DFT results

crystal  space group  method  result
Gd$_{6}$Mg$_{23}$C  Fm$\bar{3}$m, No. 225  r²SCAN  mean net atomic charge of Gd from Bader analysis 1.16 e; mean net atomic charge of C from Bader analysis -2.26 e
CeMoO$_{4}$Cl  P2$_{1}$/c, No. 14  r2SCAN+U  mean net atomic charge of Ce from Bader analysis 2.25 e; mean net atomic charge of Mo from Bader analysis 2.84 e; mean net atomic charge of O from Bader analysis -1.09 e; mean net atomic charge of Cl from Bader analysis -0.75 e
Ag$_{4}$O$_{2}$N$_{2}$S  Pna2$_{1}$, No. 33  r²SCAN  mean net atomic charge of Ag from Bader analysis 0.52 e; mean net atomic charge of O from Bader analysis -1.39 e; mean net atomic charge of N from Bader analysis -1.41 e; mean net atomic charge of S from Bader analysis 3.54 e
TlAgBaF6  P312  r²SCAN  mean net atomic charge of Tl from Bader analysis 1.93 e; mean net atomic charge of Ag from Bader analysis 0.78 e; mean net atomic charge of Ba from Bader analysis 1.76 e; mean net atomic charge of F from Bader analysis -0.75 e
RbSiAsS$_{4}$  P2$_{1}$/m, No. 11  r2SCAN+rVV10  mean net atomic charge of Rb from Bader analysis 0.85 e; mean net atomic charge of Si from Bader analysis 2.68 e; mean net atomic charge of As from Bader analysis 0.96 e; mean net atomic charge of S from Bader analysis -1.12 e
Y$_{6}$GeTe$_{3}$S$_{2}$  C2/m, No. 12  r2SCAN+rVV10  mean net atomic charge of Y from Bader analysis 1.69 e; mean net atomic charge of Ge from Bader analysis -2.30 e; mean net atomic charge of Te from Bader analysis -1.44 e; mean net atomic charge of S from Bader analysis -1.74 e
Cs$_{2}$RbV$_{3}$F$_{12}$  P$\bar{1}$, No. 2  r2SCAN+U  mean net atomic charge of Cs from Bader analysis 0.95 e; mean net atomic charge of Rb from Bader analysis 0.91 e; mean net atomic charge of V from Bader analysis 2.12 e; mean net atomic charge of F from Bader analysis -0.76 e
Mg$_{2}$Pd$_{3}$Au$_{3}$  Pmmm, No. 47  r²SCAN  mean net atomic charge of Mg from Bader analysis 1.63 e; mean net atomic charge of Pd from Bader analysis -0.47 e; mean net atomic charge of Au from Bader analysis -0.62 e
La$_{2}$TiTaN$_{5}$  Cmc2$_{1}$, No. 36  r²SCAN  mean net atomic charge of La from Bader analysis 1.90 e; mean net atomic charge of Ti from Bader analysis 2.00 e; mean net atomic charge of Ta from Bader analysis 2.50 e; mean net atomic charge of N from Bader analysis -1.66 e
RbNa2Ge17  Fd-3m  r²SCAN  mean net atomic charge of Rb from Bader analysis 0.81 e; mean net atomic charge of Na from Bader analysis 0.83 e; mean net atomic charge of Ge from Bader analysis -0.15 e
YScMg2  Fm-3m  r²SCAN  mean net atomic charge of Y from Bader analysis 0.97 e; mean net atomic charge of Sc from Bader analysis 0.91 e; mean net atomic charge of Mg from Bader analysis -0.94 e
TaNbC  P3m1, No. 156  r²SCAN  mean net atomic charge of Ta from Bader analysis 0.93 e; mean net atomic charge of Nb from Bader analysis 1.01 e; mean net atomic charge of C from Bader analysis -1.94 e
C$_{9}$H$_{18}$Cl$_{2}$N$_{6}$OS  P$\bar{1}$, No. 2  r2SCAN+rVV10  mean net atomic charge of C from Bader analysis 0.49 e; mean net atomic charge of H from Bader analysis 0.28 e; mean net atomic charge of O from Bader analysis -1.26 e; mean net atomic charge of N from Bader analysis -1.16 e; mean net atomic charge of S from Bader analysis 0.23 e; mean net atomic charge of Cl from Bader analysis -0.77 e
YBi$_{2}$O$_{4}$Cl  P4/mmm, No. 123  r²SCAN  mean net atomic charge of Y from Bader analysis 2.29 e; mean net atomic charge of Bi from Bader analysis 1.89 e; mean net atomic charge of O from Bader analysis -1.32 e; mean net atomic charge of Cl from Bader analysis -0.78 e
Rb$_{2}$LiInP$_{2}$  Ibam, No. 72  r2SCAN+rVV10  mean net atomic charge of Rb from Bader analysis 0.73 e; mean net atomic charge of Li from Bader analysis 0.88 e; mean net atomic charge of In from Bader analysis 0.77 e; mean net atomic charge of P from Bader analysis -1.56 e
bismuth manganese oxynitrate  P312, No. 149  r2SCAN+U+rVV10  mean net atomic charge of Bi from Bader analysis 2.04 e; mean net atomic charge of Mn from Bader analysis 2.02 e; mean net atomic charge of N from Bader analysis 0.85 e; mean net atomic charge of O from Bader analysis -1.00 e
Sc$_{3}$Hf$_{2}$TaN$_{6}$  C2/m, No. 12  r²SCAN  mean net atomic charge of Sc from Bader analysis 1.77 e; mean net atomic charge of Hf from Bader analysis 2.15 e; mean net atomic charge of Ta from Bader analysis 2.04 e; mean net atomic charge of N from Bader analysis -1.94 e
Y2Ni2Sn3  Cmcm  r²SCAN  mean net atomic charge of Y from Bader analysis 1.60 e; mean net atomic charge of Ni from Bader analysis -0.51 e; mean net atomic charge of Sn from Bader analysis -0.73 e
Fe$_{2}$Rh$_{4}$Ir$_{3}$  C2/m, No. 12  r²SCAN  mean net atomic charge of Fe from Bader analysis 0.79 e; mean net atomic charge of Rh from Bader analysis -0.14 e; mean net atomic charge of Ir from Bader analysis -0.34 e
La$_{2}$MgAg$_{2}$  P4/mbm, No. 127  r²SCAN  mean net atomic charge of La from Bader analysis 1.31 e; mean net atomic charge of Mg from Bader analysis 0.56 e; mean net atomic charge of Ag from Bader analysis -1.59 e
Zr2CoCu  Amm2  r²SCAN  mean net atomic charge of Zr from Bader analysis 1.38 e; mean net atomic charge of Co from Bader analysis -1.43 e; mean net atomic charge of Cu from Bader analysis -1.33 e
CoNiGe  Pnma, No. 62  r²SCAN  mean net atomic charge of Co from Bader analysis -0.03 e; mean net atomic charge of Ni from Bader analysis -0.06 e; mean net atomic charge of Ge from Bader analysis 0.08 e
LaAg$_{4}$Ga$_{8}$  I4/mmm, No. 139  r²SCAN  mean net atomic charge of La from Bader analysis 1.44 e; mean net atomic charge of Ag from Bader analysis -0.34 e; mean net atomic charge of Ga from Bader analysis -0.01 e
Nb5Zn  P4/mmm  r²SCAN  mean net atomic charge of Nb from Bader analysis 0.14 e; mean net atomic charge of Zn from Bader analysis -0.70 e
ScCr2B6  P6/mmm  r²SCAN  mean net atomic charge of Sc from Bader analysis 1.55 e; mean net atomic charge of Cr from Bader analysis 1.09 e; mean net atomic charge of B from Bader analysis -0.62 e
Zr$_{3}$Fe$_{2}$Si$_{3}$  Cmcm, No. 63  r²SCAN  mean net atomic charge of Zr from Bader analysis 1.43 e; mean net atomic charge of Fe from Bader analysis -0.42 e; mean net atomic charge of Si from Bader analysis -1.15 e
Ti$_{3}$PtN  I4/mcm, No. 140  r²SCAN  mean net atomic charge of Ti from Bader analysis 1.53 e; mean net atomic charge of Pt from Bader analysis -2.62 e; mean net atomic charge of N from Bader analysis -1.96 e
Ba$_{3}$Ir  Cmmm, No. 65  r2SCAN+rVV10  mean net atomic charge of Ba from Bader analysis 0.67 e; mean net atomic charge of Ir from Bader analysis -2.02 e
V$_{3}$WCr$_{2}$  P4/mmm, No. 123  r²SCAN  mean net atomic charge of V from Bader analysis 0.55 e; mean net atomic charge of W from Bader analysis -0.87 e; mean net atomic charge of Cr from Bader analysis -0.39 e
Lu(IO$_{3}$)$_{3}$  P2$_{1}$/c, No. 14  r²SCAN  mean net atomic charge of Lu from Bader analysis 2.32 e; mean net atomic charge of I from Bader analysis 2.74 e; mean net atomic charge of O from Bader analysis -1.17 e
Y5SbAs4  I4/m  r2SCAN+rVV10  mean net atomic charge of Y from Bader analysis 1.80 e; mean net atomic charge of Sb from Bader analysis -1.70 e; mean net atomic charge of As from Bader analysis -1.83 e
Sc3Zn2  P4/mmm  r²SCAN  mean net atomic charge of Sc from Bader analysis 1.10 e; mean net atomic charge of Zn from Bader analysis -1.54 e